With r²SCAN, we obtain for TaNO in I4₁md, No. 109 (under biaxial strain of -4.5% in the (001) plane) an energy relative to the unstrained cell of 58.49 meV/atom and a mean in-plane stress, positive in tension of -14.61 GPa.
With PET-MAD-S 1.6 (machine-learned potential), we obtain for In₂Sc₃N₅ in C2/m, No. 12 a formation energy of -1.30 eV per atom.